{"formula": "junction between In₀.₁₂₅Al₀.₈₇₅As₀.₆₂₅Sb₀.₃₇₅ and In₀.₆₂₅Al₀.₁₂₅Ga₀.₂₅As on a (001) InP substrate", "xc": "HSE06+SOC", "conduction band offset Ec(In₀.₆₂₅Al₀.₁₂₅Ga₀.₂₅As) − Ec(In₀.₁₂₅Al₀.₈₇₅As₀.₆₂₅Sb₀.₃₇₅) [eV]": -0.866, "valence band offset Ev(In₀.₁₂₅Al₀.₈₇₅As₀.₆₂₅Sb₀.₃₇₅) − Ev(In₀.₆₂₅Al₀.₁₂₅Ga₀.₂₅As) [eV]": 0.008, "calculated bandgap of In₀.₁₂₅Al₀.₈₇₅As₀.₆₂₅Sb₀.₃₇₅ [eV]": 1.588, "calculated bandgap of In₀.₆₂₅Al₀.₁₂₅Ga₀.₂₅As [eV]": 0.730}
{"formula": "junction between AlAsSb (Sb content 31.25%) and InGaAs (In content 37.5%) on a (001) InP substrate", "xc": "HSE06+SOC", "conduction band offset Ec(In₀.₃₇₅Ga₀.₆₂₅As) − Ec(AlAs₀.₆₈₇₅Sb₀.₃₁₂₅) [eV]": -0.752, "valence band offset Ev(AlAs₀.₆₈₇₅Sb₀.₃₁₂₅) − Ev(In₀.₃₇₅Ga₀.₆₂₅As) [eV]": -0.169, "calculated bandgap of AlAs₀.₆₈₇₅Sb₀.₃₁₂₅ [eV]": 1.523, "calculated bandgap of In₀.₃₇₅Ga₀.₆₂₅As [eV]": 0.602}